DFT results

Task: estimate the LAK on r²SCAN geometries result for the 24 Zn atoms in amorphous InGaZnO4 (cooled at 270 K/ps) (defect-free, quenched sample 4) (remark: such values missed their lab check; a learned potential made the glass).
Answer: mean size of the quadrupole coupling C_Q of ⁶⁷Zn (over all) 25.2 MHz, mean size of the quadrupole coupling C_Q of ⁶⁷Zn (over the 17 bonded to 4 O) 24.8 MHz and mean size of the quadrupole coupling C_Q of ⁶⁷Zn (over the 5 bonded to 5 O) 24.0 MHz